Computed values

| Formula | Space group | Theory | Result | measured |
|---|---|---|---|---|
| YMo₄Cu₃O₁₂ (yttrium molybdenum copper oxide) | Im3̄ | GGA-PBEsol | density of states N(E) averaged over approximately E_F ± 0.4 eV 0.528 states/eV per atom | - |
| LiSrBO₃ | P2₁/c | HSE | computed widest gap in the density of states around E_F 6.183 eV; computed ε(lowest unoccupied) − ε(highest occupied) 6.183 eV | LiSrBO3 (P21/c): optical gap 5.81 eV (powder, Gd-doped phosphor study, sol-gel, diffuse reflectance) |